DFT results

Q: What does HSE06 + one-dimensional multiphonon theory give for a gallium-for-hafnium substitution (Ga<sub>Hf</sub>) in HfZrO<sub>4</sub> in Pc (total spin moment of 1 μB in the -2 charge state and 0 μB in the -3 charge state) (remark: one charge is never the lowest (negative U); the same atoms are lower as another defect; such values missed their lab check badly, and real capture can be far faster)?
A: The σ<sub>n</sub> (direct multiphonon, 300 K, q = -2) is 7.1e-20 cm², the σ<sub>n</sub> (direct multiphonon, 150 K, q = -2) is 1.3e-21 cm², the σ<sub>n</sub> (direct multiphonon, 450 K, q = -2) is 5.3e-19 cm², the C<sub>n</sub> (300 K, direct multiphonon capture, defect charge q = -2 before capture) is 6.1e-13 cm³/s and the activation energy of the electron capture cross-section near 300 K, charge state -2 is 0.14 eV.